PBEsol+DMFT at 600 K gives manganese vanadium oxide (MnVO$_{3}$) in P-1 (double counting: following, bands: pbesol, kelvin: 600) a relative spectral weight of the magnetic ions at the poorer edge of that gap of 83 %.